Computed values

Crystal  Space group  Case  Method  Computed band gap [eV]  measured
zinc orthosilicate-II  -  uniaxial ε_[001] = -3%, ε$_⊥$ = 0  HSE06@PBE  4.85  unstrained Zn2SiO4 (willemite, R-3): band gap 5.4 eV
In$_2$Si$_2$O$_7$ (indium pyrosilicate)  Fd-3m  biaxially strained by +2% in the (001) plane  revM06  5.57  -
C$_4$H$_{10}$Br$_2$CuN$_{10}$  P-1  at 2 GPa  HSEsol  2.92  -
Co$_6$In$_5$Al  Cmmm  -  HSE06 hybrid DFT  0.00  -
C$_{20}$H$_{16}$Br$_4$FeS$_8$Se$_8$  P-1  biaxially strained by -2.4% in the (010) plane  HSE06+D3(BJ)  0.00  -
CrPd$_4$Au$_3$  I4/mmm  AFM, alternating (101) planes  DFT (PBEsol)  0.00  -
BiSbOTe$_2$  Cmc2$_1$  -  HSE06 hybrid DFT  0.59  -
YScS  P4/nmm  -  SG4  0.00  -
SrTiN$_2$O$_8$  C2/c  biaxially strained by -2.4% in the (100) plane  HSE06 hybrid DFT  3.81  -
Ba$_2$PdNiSb$_2$  P-6m2  biaxially strained by +2.4% in the (0001) plane  PBEsol+DMFT  0.00  -
Hf$_4$CuAl  P4/mmm  -  r²SCAN-L  0.00  -
Cs$_2$PbHgCl$_6$  Fm-3m  -  HSE06 hybrid DFT  2.22  -
In$_6$WO$_{12}$  R-3  -  HSE06 hybrid DFT  3.69  -
Ge$_4$Sb$_2$S$_7$  R-3m  -  HSE06 hybrid DFT  0.57  -
AgCuBrI  P3m1  -  r2SCAN meta-GGA  1.06  -
La2Au6Al  P-3m1  +1.6% uniaxial strain along [0001], other dimensions held  r2SCAN meta-GGA  0.00  -